Formula & Case & Method & Remark & Lower limit of log10 of the uptake rate on NiAl(110) over that on SiO$_{2}$ at 150 °C & Lower limit of log10 of the uptake rate on NiAl(110) over that on SiO$_{2}$ at 250 °C & Lower limit of log10 of the uptake rate on NiAl(110) over that on SiO$_{2}$ at 350 °C & Upper limit of the common logarithm of the ratio of the uptake rate on the (110) surface of NiAl to that on SiO$_{2}$ at 150 °C & Upper limit of the common logarithm of the ratio of the uptake rate on the (110) surface of NiAl to that on SiO$_{2}$ at 250 °C & Upper limit of the common logarithm of the ratio of the uptake rate on the (110) surface of NiAl to that on SiO$_{2}$ at 350 °C \\
\hline
bare NiAl(110) versus amorphous SiO2 with 4.1 OH per nm² & initial uptake of HfCl4 after the inhibitor aniline (100 Pa; a full layer wherever it stays), precursor at 10 Pa & transition-state theory on rev-vdW-DF2//r2SCAN+rVV10 (no better than guessing on published processes) & this method missed its lab check on sticking probabilities; first steps on ideal surfaces, not a film's selectivity; one patch of a glass that a learned potential made; the limits are for a further step that takes 1 s or no time; the slab has a lower form; this approach missed its lab check on selectivity; uptake on NiAl(110) may be too high & -23.1 & -7.3 & -8.1 & -16.6 & 0.4 & 1.0 \\